DFT results

Calculations on CuHg<sub>2</sub>AlTe<sub>4</sub> (Pmn2<sub>1</sub>, No. 31) with Boltzmann equation in r²SCAN+rVV10 yield a wave-like tunneling fraction of the lattice thermal conductivity at 300 K from r2SCAN with van der Waals corrections of 7.90 %, a highest-to-lowest directional ratio of lattice thermal conductivity κ<sub>l</sub> at 300 K obtained by solving the BTE with r2SCAN force constants of 1.66, a r2SCAN BTE phonon thermal conductivity κ<sub>ph</sub> in the direction of poorest heat conduction at 300 K of 0.83 W/(m·K), an average frequency-normalised phonon broadening at 300 K from r2SCAN including dispersion interactions of 4.4 % and a directionally averaged lattice thermal conductivity κ<sub>L</sub> at 300 K from the r2SCAN phonon BTE of 1.07 W/(m·K).
With r²SCAN+rVV10, we obtain for BaSrSm<sub>4</sub>O<sub>8</sub> (Pmc2<sub>1</sub>, No. 26) a formation energy of -3.6 eV/atom.
Calculations on pyrochlore LHO with r2SCAN meta-GGA yield a shear elastic modulus of 95 GPa and an elastic modulus (E) of 241 GPa.
With HSE06 hybrid DFT, we obtain for Mg<sub>2</sub>GaSbN<sub>4</sub> (Pmn2<sub>1</sub>, No. 31) a largest eigenvalue of the κ<sub>l</sub> tensor at 300 K (HSE06 + BTE) of 76.86 W/(m·K).
With Boltzmann equation in the hybrid HSE06, with Pt's mass set to 72.6, we obtain for pyrochlore Nd<sub>2</sub>Pt<sub>2</sub>O<sub>7</sub> (temperature: 300, mass of: Pt, mass: 72.6) a coherence fraction κ<sub>C</sub>/κ<sub>L</sub> at 300 K (HSE06 phonon BTE, one element's mass changed) of 5.36 %, a proportion of heat-carrying phonon scattering due to 4-phonon interactions at 300 K (Peierls-Boltzmann equation, HSE06 hybrid functional, one element assigned a different mass) of 13.5 %, a phonon mean free path at 50% cumulative lattice thermal conductivity at 300 K (BTE, HSE06, one element's mass changed) of 128.7 nm, a HSE06 phonon BTE thermal conductivity in the a direction at 300 K with a modified mass for one atomic species of 11.55 W/(m·K), a HSE06 phonon thermal conductivity in the b direction at 300 K from Boltzmann transport theory with one element's mass artificially altered of 11.55 W/(m·K) and a HSE06 phonon thermal conductivity in the c direction at 300 K from the Boltzmann transport equation with the mass of one atomic species changed of 11.55 W/(m·K).
With r2SCAN meta-GGA, we obtain for CePt<sub>3</sub> (Pm-3m, No. 221) a shear elastic modulus of 69 GPa and an elastic modulus (E) of 185 GPa.
With r²SCAN with independent particles and HSE06's gap, where absorption reaches 1 per μm, we obtain for MgTa<sub>2</sub>O<sub>6</sub> (magnesium ditantalate) (Pbcn, No. 60) (gap: HSE06, wavelength: 800, thickness: 500) (remark: by direct transitions alone, 0.16 eV above the indirect gap) an optical absorption edge taken at α = 1 μm⁻¹ of 6.00 eV.
With r2SCAN meta-GGA, we obtain for ScNbP (Pnma, No. 62) a mean atomic volume of 17 Å³/atom.
With r²SCAN+rVV10, we obtain for SiAsS (P-1, No. 2) a mean atomic volume of 23 Å³/atom.
With r2SCAN meta-GGA, we obtain for CaMg<sub>4</sub>Zn<sub>2</sub> (P4<sub>2</sub>/mnm, No. 136) a clean-limit London penetration depth (r2SCAN, with any spin-orbit correction) of 47 nm, a ξ<sub>0</sub> (clean limit, r2SCAN + any SOC correction) of 1572 nm, a r2SCAN λ⟨ω²⟩ with spin-orbit correction where applied of 131 meV² and an ω<sub>log</sub> (r2SCAN, with any SOC correction) of 12.9 meV.
Calculations on wurtzite-derived Zn<sub>2</sub>PN<sub>3</sub> with AMSET without the carriers' screening of phonons (r²SCAN's bands fitted to HSE06's, with spin-orbit coupling) yield a ratio of POP to total scattering rate for holes in the pristine crystal at T = 600 K of 96 %, a p-type power factor anisotropy at 600 K (AMSET, best-axis peak over worst-axis value at the same doping) of 2.3, a peak thermoelectric power factor (PF) for holes along the most favorable axis calculated with AMSET at 600 K of 18.3 μW/(cm K²), an AMSET-predicted p-type electrical conductivity at a carrier density of 10¹⁹ cm⁻³ and T = 600 K of 13 S/cm and an AMSET-calculated mobility at 600 K for a hole concentration of 10¹⁹ cm⁻³ of 8 cm²/(V s).
With r2SCAN meta-GGA, we obtain for K<sub>6</sub>CoS<sub>4</sub> (P6<sub>3</sub>mc, No. 186) a shear elastic modulus of 13 GPa and an elastic modulus (E) of 33 GPa.
With r²SCAN, with HSE06's ε∞, we obtain for Cu<sub>2</sub>MoO<sub>5</sub> (C2/m, No. 12) an ω<sub>max</sub>(Γ) with LO–TO splitting of 1002 cm⁻¹.
Calculations on Sc<sub>2</sub>Se<sub>2</sub>S (C2/m, No. 12) with r2SCAN meta-GGA yield a formation energy of -2.0 eV/atom.
Calculations on an AuSb(20-21) slab (P6<sub>3</sub>/mmc, No. 194) with r2SCAN meta-GGA (remark: perhaps lowered by a distortion) yield a γ<sub>surf</sub> of 0.4 J/m^2.
Calculations on a Cr<sub>2</sub>AlB<sub>2</sub>(041) slab (Cmmm, No. 65) with r2SCAN meta-GGA yield an electron work function of 4.7 eV.